CsSrCaO6I (space group R3) / HSE06 (remark: doubtful: it includes the strain energy of another functional's geometry) / mixing enthalpy with respect to R3 CsSr2O6I and R3 CsCa2O6I -11.06 meV atom⁻¹
Ca2Ir2GaAl (001) (space group C2/c), t_film = 8.3 Å / BLYP / density of states N(E) averaged over approximately EF ± 0.2 eV 0.530 states/eV per atom
distrontium cuprate (space group Immm), point defect Pb(Sr), 1 of 10 replaced / HSE06 / density of states N(E) averaged over approximately EF ± 0.4 eV 0.095 states/eV per atom
YHOS (space group P2_1/m) / PBEsol / ΔEf -2.14 eV per atom
InAsS3 (space group Immm) / revTPSS / computed band-gap energy 1.24 eV
W3CoB3 (space group Cmcm), point defect Mo(W) (15-fold site), 1 of 18 replaced / r2SCAN+SOC / ΔE_sub -0.22 eV
UNi2In (110) (space group Fm-3m), t_film = 4.5 Å / r2SCAN / density of states N(E) averaged over approximately EF ± 0.2 eV 1.038 states/eV per atom / spin polarization P close to the Fermi level 72.94 % / maximum spin magnetic moment on a single atom 2.409 μB
AlSn4 (space group Ccce), (001) surface, 6.6 Å film / SevenNet-0 (machine-learned potential) / surface energy σ 0.23 J m-2
Nb2CSe2 (space group P-3m1), point defect N(C), 11.1% N substitution / r2SCAN+D3(BJ) (remark: doubtful: the cells may differ in a second way, such as a distortion that only some of them made, so their differences needn't come from the stated change) / average distance from the impurity site to the 6 nearest atoms 2.273 Å
Ta2NbAl9 (space group I4/mmm), Fe substituting for Al (site 4 of 4), 1 in 36 / SevenNet-l3i5 (machine-learned potential) / ΔE_sub 1.18 eV
Ca5Ag2Cd (space group Fmmm), point defect Hg(Ag), 1 of 8 replaced / r2SCAN / density of states N(E) averaged over approximately EF ± 0.4 eV 0.675 states/eV per atom
SrMgSi (space group Pnma), point defect Sc(Sr), 1 of 16 replaced / vdW-DF-cx (remark: doubtful) / cell spin magnetic moment 0.001 μB / maximum spin magnetic moment on a single atom 0.000 μB
BiSb2Te4 (space group R-3m), neutral Bi vacancy, 28-atom cell / r2SCAN+D3(BJ) / average nearest-neighbor outward relaxation at the defect site -0.010 Å / largest displacement of a host atom 0.339 Å
Hf3SnSe8 (space group P2/m) / r2SCAN+rVV10 (remark: doubtful: it includes the strain energy of another functional's geometry) / ΔEf -1.22 eV per atom
red lead (space group Pbam), point defect Ta(Pb) (site 1 of 2), 1 of 12 replaced / HSE06 (remark: doubtful: it includes the strain energy of another functional's geometry) / ΔE_sub -6.87 eV
RbCrC2O6 (space group R-3), point defect B(C), 1 of 8 replaced / PBEsol / cell spin magnetic moment 11 μB / maximum spin magnetic moment on a single atom 2.520 μB
tantalum dioxyfluoride (space group Imma), neutral point defect V(F), simulation box of 32 atoms / r2SCAN / average nearest-neighbor outward relaxation at the defect site 0.043 Å / largest displacement of a host atom 0.311 Å
theta-TaN (space group P-6m2), H substituting for N, 12.5% H / PBEsol / density of states N(E) averaged over approximately EF ± 0.4 eV 0.337 states/eV per atom
InGaSe2 (space group Pmma), 2D sheet, thickness 1 layer / rVV10 / CBM effective mass 0.16 mₑ
Ta3RuSe8 (space group Cm), point defect I(Se) (site 2 of 4), 1 of 16 replaced / r2SCAN+rVV10 / unit-cell parameter a 6.838 Å / unit-cell parameter b 25.93 Å / lattice constant c 3.467 Å / average distance from the impurity site to the 3 nearest atoms 2.857 Å / ΔV/V (per-atom volumes) 2.645 %
Cs2CdSbH (space group P2_1/m) / r2SCAN / atomic volume 39.0 Å³ per atom
Fe2Ni5 (space group C2/c) / MACE-MPA-0 (machine-learned potential) / modulus of rigidity (Hill average) 86.28 GPa / VRH-averaged elastic modulus E 225.2 GPa / Poisson's ratio νH in the Hill approximation 0.305 / longitudinal wave speed cL in a polycrystal 5.984 km s⁻¹ / transverse elastic wave velocity in the polycrystal 3.171 km s⁻¹ / Debye temperature derived from elastic moduli 471.6 K
AcScTeO6 (space group P312), neutral Sc interstitial, 27-atom cell, from the pure elements / r2SCAN / defect formation enthalpy ΔHf -2.48 eV
MoPd2 (0001) (space group R-3m), t_film = 6.7 Å / r2SCAN / E_vac − EF 4.16 eV